First-principles data

W(110), with half a layer of O in threefold hollows (2×1), surface W atom (bonded to O and 10 W, and to N of the adsorbate; 1.0 Å below the adsorbate-free surface's top heavy atom) beside the adsorbed product of the step SiMe3(NMe2) → SiMe3* + NMe2*, coverage 0.88 per nm²; r2SCAN on r2SCAN+rVV10 geometries (remark: the product may have lower forms); Bader atomic charge q(W) in the electronic ground state: 0.68 e; net Bader charge of the core-ionized tungsten atom, core-hole charge included: 0.13 e